VSe, (11-20) film, about 7 Å thick, with S for the outermost Se by r2SCAN → net spin moment 1.3 μB per atom
SnSi₅C₃Ge₃ (P3m1, No. 156), As(Ge) center (site 3 of 3), 1 in 9 by PBE → DOS within ~0.4 eV of E_F 0.156 states/eV per atom
As₄S₃Se₃, Va(S)× center (site 2 of 3) in a sheet, 30-atom cell by PBE+D3(BJ) (remark: doubtful) → EA 4.3 eV
NbO₂ (P6₃/mmc, No. 194), freestanding sheet, 2 layers by PBE+D3(BJ) → DOS within ~0.2 eV of E_F 0.738 states/eV per atom
LiAg2 (P-3m1) by PBE → Debye temperature from elastic wave velocities 218.2 K
Ge₃C (112̄0) (P6̄m2, No. 187), 3.6 Å film by r2SCAN → work function 4.5 eV
NbWSe4 (Cm) by PBE+D3(BJ) → average interlayer distance d 6.217 Å
W₂MoSi₆ (C222, No. 21) by PBEsol → lattice parameter along the a axis 4.576 Å, lattice constant b 7.934 Å, c-axis length 6.593 Å